{"compound": "Ca8SbAs5", "space_group": "I-4", "method": "r2SCAN+rVV10", "density of states at the Fermi energy including spin-orbit interaction [per eV per atom]": 0.62}
{"compound": "PtCoMoV", "space_group": "Pmmm", "method": "r2SCAN", "density of states at the Fermi energy including spin-orbit interaction [per eV per atom]": 0.56}